Simulation summary

crystal & space group & system & method & remark & result \\
\hline
free-standing (010) slab of polar orthorhombic (Pca21) ZrO$_{2}$ with 6 cation layers & - & polar direction c, surface excess of 1 O per 27 Å² on each side, as peroxo species & r²SCAN+rVV10 & not checked against measurements & tensile (+) or compressive (−) surface stress along the cell's 5.08 Å axis 3.61 N/m; in-plane surface stress normal to the 5.08 Å lattice vector (positive = tensile) 4.01 N/m; absolute shear surface stress along the 5.08 Å lattice vector 3.50 N/m \\
gas-phase ion-pair formation e⁻ + Ta(NMe2)4 → Ta(NMe2)3⁺ + NMe2⁻ + e⁻ & - & - & ωB97M-V//ωB97X-D3(BJ) & not checked against measurements & thermochemical threshold at 0 K 8.14 eV \\
polar orthorhombic (Pca21) ZrO2 with Y on 6.25% of the cation sites and compensating vacancies on 1.56% of the O sites & - & clamped to the polar phase's (001) plane at 0% biaxial strain, in its own lowest orientation, one quasi-random Zr30Y2O63 cell & LDA & not checked against measurements & shortest pseudocubic lattice parameter 5.032 Å; intermediate axis length of the pseudocubic unit cell 5.060 Å; max(a$_{pc}$, b$_{pc}$, c$_{pc}$) 5.220 Å \\
COF$_{2}$ bound to hydroxylated α-Al$_{2}$O$_{3}$(0001), areal density of bridging OH 15.3/nm² & - & adsorbed as the whole molecule, 0.73 per square nanometre & r²SCAN+rVV10 & - & net atoms-in-molecules (Bader) charge on the adsorbate -0.07 e; adsorbate-induced shift of the vacuum level 0.13 eV \\
In-Ga-Zn oxide (amorphous, 1:1:2 metal atomic ratio) & - & O atom (bonded to 2 In, 1 Ga and 1 Zn; 3.10 Å from the defect) at interstitial H (charge +1; as a hydroxyl; nearest metals In at 2.5 Å, Zn at 2.5 Å, In at 2.7 Å, In at 2.7 Å and Zn at 2.7 Å) & r²SCAN & not checked against measurements; a learned potential made the glass; without the cell's charged background, about 0.2 eV higher per unit of positive charge; with the core hole its sign may differ & O 1s BE shift (initial state only) vs. mean O BE of the defect-free film 0.17 eV; defect-induced initial-state shift in the O 1s binding energy of the same atom 0.04 eV \\
gas-phase dissociative electron attachment e⁻ + YEtCl2 → YEtCl⁻ + Cl & - & - & B2GP-PLYP-D3(BJ)//ωB97X-D3(BJ) & not checked against measurements & thermochemical threshold at 0 K 4.31 eV \\
HfO$_{2}$($\bar{1}$11) (monoclinic, hydroxylated, 2.3 terminal OH nm⁻² + 2.3 bridging OH nm⁻²) & - & Cl atom (in ClSi; bonded to Si, and to Hf of the surface) of reacted SiCl2 (split into ClSi (on Hf and O) and Cl (on Hf)), adsorbed at a surface density of 0.76 × 10¹⁴ per cm² & PBEsol ΔSCF on r²SCAN+rVV10 geometries & its lab check passed, but had no case like this; other products may be lower & Cl 2p3/2 core-electron binding energy (CEBE) from the adsorbate-free substrate's vacuum level on a scale anchored to one measured line 204.26 eV \\
β-Si$_{3}$N$_{4}$ & P6$_{3}$/m & substitutional Sc impurity at the Si site (ScSi) & DD-RSH-CAM & less sure for a partly filled d or f shell; a lower state may be missing; the carriers may be the host's own; a charge may not be stable; this method missed its lab check & (+/0) defect level above the top of the valence band 0.34 eV; donor ionization energy (+/0) 6.54 eV; (-/3-) defect level above the top of the valence band 6.49 eV; (-/3-) defect level below the bottom of the conduction band 0.39 eV \\
unsupported 8-cation-layer slab model of the (01$\bar{1}$2) surface of α-Al$_{2}$O$_{3}$ (corundum, R$\bar{3}$c) & - & indexed on a 4.8 × 4.8 × 13.0 Å cell, 2×2 cell, bare, doped with 1 Y for Al per 97 Å² cell, dopants in the second cation layer & LDA on r²SCAN+rVV10 geometries & the same calculation in r2SCAN+rVV10 missed its lab check & E$_{seg}$(Y) relative to the slab's central layers (negative means segregation is preferred) -0.666 eV per Y \\
α-SnO & - & Zn interstitial (Zn$_{\mathrm{i}}$) & r²SCAN+rVV10 with HSE06 band edges + a hydrogenic model with r²SCAN's band mass & an unsure finite-size correction; a lower state may be missing; this method missed its lab check & (2+/+) defect level above the top of the valence band 0.23 eV; (2+/+) defect level below the bottom of the conduction band 0.04 eV; (+/0) defect level above the top of the valence band 0.26 eV; donor ionization energy (+/0) 0.01 eV \\
surface decomposition of SiH$_{3}$Br* to SiH$_{2}$Br* + H* on the Si termination of tetragonal-phase WSi$_{2}$(112) & - & - & r²SCAN+rVV10//rev-vdW-DF2 & not checked against measurements & ΔE$_{r}$ (each adsorbed species calculated separately) -1.35 eV \\
Si$_{3}$N$_{4}$/GaN (polar faces) & - & N atom (bonded to 2 Si at 1.74 to 1.78 Å and 1 Ga at 1.83 Å; 3.0 Å from the defect's centre; 1.1 Å into the amorphous Si3N4 from the interface at the Ga face (0001) of GaN) at an N vacancy (charge +3; 1.4 Å into the GaN from the interface at the Ga face (0001) of GaN) in a stack & HSE06 ΔSCF & atoms' shifts narrowly missed their lab check; one small model of the interface & defect-induced shift in the N 1s binding energy of the same atom 1.64 eV \\